[r2SCAN+rVV10] SiH2 adsorbed on Si(100)-(2×1), with one OH and one H on each dimer, and every OH on the same side of the row, coverage 0.85 per nm², intact (remark: at best metastable, as a reacted form is lower in r2SCAN+rVV10): E_def(surface) = 0.25 eV, adsorbate preparation energy = 0.04 eV, interaction energy between the distorted adsorbate and distorted surface = -1.86 eV, adsorption energy contribution from nonlocal vdW correlation = -0.14 eV, ΔZPVE upon adsorption = 0.14 eV, highest normal-mode wavenumber of the adsorbate in the harmonic approximation = 2086 cm⁻¹
[r2SCAN+rVV10] HCl adsorbed on α-cristobalite SiO2(101) with 4.9 Si-H per nm², coverage 0.61 per nm², intact: E_def(surface) = 0.02 eV, adsorbate preparation energy = 0.00 eV, interaction energy between the distorted adsorbate and distorted surface = -0.28 eV, adsorption energy contribution from nonlocal vdW correlation = -0.10 eV, ΔZPVE upon adsorption = 0.05 eV, highest normal-mode wavenumber of the adsorbate in the harmonic approximation = 2778 cm⁻¹
[r2SCAN+rVV10] CH3 on the hydroxylated (-111) facet of monoclinic-phase HfO2 bearing both terminal (2.3 nm⁻²) and bridging (2.3 nm⁻²) OH, coverage 0.76 per nm², intact: E_def(surface) = 0.04 eV, adsorbate preparation energy = 0.01 eV, interaction energy between the distorted adsorbate and distorted surface = -0.56 eV, adsorption energy contribution from nonlocal vdW correlation = -0.16 eV, ΔZPVE upon adsorption = 0.08 eV, highest normal-mode wavenumber of the adsorbate in the harmonic approximation = 3260 cm⁻¹
[r2SCAN+rVV10] adsorbed HBr on a bare β-Si3N4 (0001) surface, coverage 0.67 per nm², intact (remark: the surface is metastable, as it has a lower form; at best metastable, as a reacted form is lower in r2SCAN+rVV10): E_def(surface) = 0.16 eV, adsorbate preparation energy = 0.01 eV, interaction energy between the distorted adsorbate and distorted surface = -1.04 eV, adsorption energy contribution from nonlocal vdW correlation = -0.18 eV, ΔZPVE upon adsorption = 0.07 eV, highest normal-mode wavenumber of the adsorbate in the harmonic approximation = 2457 cm⁻¹
[r2SCAN+rVV10] SiH3 on the hydroxylated (001) facet of anatase-phase TiO2 carrying 4.7 terminal OH groups per nm², coverage 0.78 per nm², intact (remark: a self-trapped state could be lower; the gap nearly closes, so it's sensitive to the cell and method; the real surface's reconstruction is left out; a bond of the surface opens): E_def(surface) = 1.64 eV, adsorbate preparation energy = 0.00 eV, interaction energy between the distorted adsorbate and distorted surface = -4.25 eV, adsorption energy contribution from nonlocal vdW correlation = -0.16 eV, ΔZPVE upon adsorption = 0.15 eV, highest normal-mode wavenumber of the adsorbate in the harmonic approximation = 2254 cm⁻¹
[r2SCAN+rVV10] VCl4 adsorbed on the hydroxylated α-Al2O3 (0001) surface (15.3 bridging OH nm⁻²), coverage 0.73 per nm², intact (remark: a bond of the surface opens): E_def(surface) = 4.59 eV, adsorbate preparation energy = 2.62 eV, interaction energy between the distorted adsorbate and distorted surface = -8.99 eV, adsorption energy contribution from nonlocal vdW correlation = -0.49 eV, ΔZPVE upon adsorption = 0.04 eV, highest normal-mode wavenumber of the adsorbate in the harmonic approximation = 876 cm⁻¹
[r2SCAN+rVV10] atomic bromine adsorbate on unpassivated TiN(100), coverage 0.86 per nm²: E_def(surface) = 0.39 eV, interaction energy between the distorted adsorbate and distorted surface = -4.17 eV, adsorption energy contribution from nonlocal vdW correlation = -0.15 eV, ΔZPVE upon adsorption = 0.02 eV, highest normal-mode wavenumber of the adsorbate in the harmonic approximation = 267 cm⁻¹
[r2SCAN+rVV10] B(OMe)3 adsorbed on bare Cu(111), coverage 1.14 per nm², intact: E_def(surface) = 0.01 eV, adsorbate preparation energy = 0.04 eV, interaction energy between the distorted adsorbate and distorted surface = -0.81 eV, adsorption energy contribution from nonlocal vdW correlation = -0.51 eV